Computed values

AgPdY₂ [Fm3̄m, #225], Au(Ag) center, 1 in 8 / r2SCAN / lattice parameter a 7.112 angstrom / average distance from the dopant site to its 8 nearest neighbors 3.058 angstrom / relative variation of the volume per atom -0.141 %
PdPt₆Ru [P4/mmm, #123], neutral V(Pt) center (next to 2 Pd, 8 Pt and 2 Ru), 32-atom cell, from the pure elements / rev-vdW-DF2 (remark: doubtful: it includes the strain energy of another functional's geometry) / E_form 1.27 eV
Al₃As₄In₄P₃ [Cm, #8], Sn(In) center (site 3 of 4), 1 in 12 / HSE06 / theoretical widest gap in the density of states around EF 0.737 eV / theoretical electronic gap between occupied and empty levels 0.000 eV
MgS₂Se₄Zn₅ [Cm, #8], neutral V(Zn) center (site 1 of 5), 24-atom cell / OFR2 (remark: doubtful: the moment doesn't fit the electron count, so bands are partly filled on this k-mesh) / theoretical widest gap in the density of states around EF 1.696 eV / theoretical electronic gap between occupied and empty levels 0.000 eV
C₅MoTa₂Zr₂ [Imm2, #44] / PBEsol (remark: doubtful: it relaxed to a cell whose proportions differ from the given one's by over 8%) / N(E) within ~0.4 eV of EF 0.344 states/eV per atom
CsLiTlBi [R3m], neutral Bi interstitial, 32-atom cell, from the pure elements / HSE06 (remark: doubtful: it includes the strain energy of another functional's geometry) / E_form 0.97 eV
BaPtZn [P6₃/mmc, #194], Al(Zn) center, 25% Al / sX-LDA / N(E) within ~0.4 eV of EF 0.440 states/eV per atom
Br₂HLa [P6₃/mmc, #194] / r2SCAN+D3(BJ) / formation energy -2.00 eV per atom
ordered CuTe₀.₅S₀.₅ [P2₁, #4] / PET-OMAD-S (machine-learned potential) / V/N 19.8 Å^3/atom
VRh, (001) film, about 13 Å thick (on the ordered crystal's own axes) / PBEsol / work function Φ 4.87 eV
Al8P6AsSb [Amm2], Se substituting for As, 1 in 4 / LDA / theoretical widest gap in the density of states around EF 0.880 eV / theoretical electronic gap between occupied and empty levels 0.000 eV
AlCl₅Y₄ [P1̄, #2], neutral V(Cl) center (site 3 of 3), 30-atom cell, from the pure elements / LDA (remark: doubtful: it includes the strain energy of another functional's geometry) / E_form 5.00 eV
W2SeTe3 [P21/m] / rev-vdW-DF2 / formation energy -0.16 eV per atom
Fr2PtCl6 [Fm-3m], I substituting for Cl, 1 in 24 / r2SCAN+rVV10 (remark: doubtful: it includes the strain energy of another functional's geometry) / ΔE_sub 0.64 eV
Cd4AsSe2I [I-42m], (100) surface, 15.6 Å film / LDA (remark: doubtful: it includes the strain energy of another functional's geometry) / surface formation energy 0.45 J/m2
Cu₃Ga₂Pd₄ [P3̄m1, #164], (101̄0) face, 7.2 Å film / r2SCAN / N(E) within ~0.2 eV of EF 0.349 states/eV per atom
Ge₅Sc₁₀Ta [Amm2, #38], middle pair / HISS / N(E) within ~0.4 eV of EF 0.480 states/eV per atom
Cu₂Ni₃Ru₂ [R3m, #160] / PBEsol / N(E) within ~0.4 eV of EF 1.253 states/eV per atom / spin polarization ratio near the Fermi energy -12.27 % / largest local spin magnetic moment μ_spin 0.354 μ_B
La₅SnTe₄ [I4/m, #87], (1 0 0) face, 10.2 Å film / mBEEF / work function Φ 2.92 eV
Ca₃N₈Ta₃W [R3̄m, #166], O(N) center (6-fold site), 1 in 16 / BEEF-vdW (remark: doubtful: it includes the strain energy of another functional's geometry) / ΔE_sub -1.98 eV
AsCrSe [Pca2₁, #29], neutral Asᵢ center, 24-atom cell, from the pure elements / HSE06 (remark: doubtful: it includes the strain energy of another functional's geometry) / E_form 4.63 eV
H₄KMgRb [I4mm, #107], neutral Kᵢ center, 63-atom cell, from the pure elements / vdW-DF-cx (remark: doubtful: it includes the strain energy of another functional's geometry) / E_form 2.86 eV
4H-NbSe₂ [P6̄m2, #187], Na(Nb) center (site 1 of 3), 1 in 16 / r2SCAN+SOC (remark: doubtful: it includes the strain energy of another functional's geometry) / ΔE_sub 2.83 eV
CoCu3Al4 [P4/mmm], Si substituting for Al (next to 6 Al and 8 Cu), 1 in 16 / PET-OMat-S (machine-learned potential) (remark: doubtful: it relaxed to a cell whose proportions differ from the given one's by over 8%) / ΔE_sub 1.02 eV
Cd₈SSe₂Te₅ [Pmm2, #25] / PBEsol / theoretical widest gap in the density of states around EF 0.309 eV / theoretical electronic gap between occupied and empty levels 0.309 eV
ordered SrTe₁.₅Se₀.₅ [P1, #1] / r2SCAN / theoretical density 5.021 g/cm^3 / mean nearest-neighbor separation 2.989 angstrom / mean nearest-neighbour distance of Se 2.850 angstrom / mean nearest-neighbour distance of Te 2.838 angstrom
La₄PdRh [P4/mcc, #124], (1 0 1) face, 9.5 Å film / PBEsol / surface formation energy 0.85 J/m2
ordered TaW₀.₅Mo₀.₅ [F4̄3m, #216], neutral V(Mo) center, 32-atom cell / HSEsol / N(E) within ~0.4 eV of EF 0.679 states/eV per atom
AuPd₈ [I4/mmm, #139], neutral V(Pd) center (next to 2 Au and 10 Pd), 27-atom cell / BEEF-vdW / N(E) within ~0.4 eV of EF 1.663 states/eV per atom
MoNi₅Pt₆, film, in (001) orientation,, about 11 Å thick ({110} on the underlying tetragonal axes), with Co for the outermost Ni / r2SCAN / magnetization M 0.52 μB/atom
β-NaFeO2-type MgN₂Si, Se(N) center (site 2 of 2), 6.25% Se / HISS / theoretical widest gap in the density of states around EF 3.056 eV / theoretical electronic gap between occupied and empty levels 2.152 eV / M_tot per cell 1 μ_B / largest local spin magnetic moment μ_spin 0.089 μ_B; vs experiment: undoped MgN2Si (Pna21): band gap 5.6 eV (X-ray emission and absorption)
AsPdRu [F4̄3m, #216] / LDA / N(E) within ~0.4 eV of EF 0.504 states/eV per atom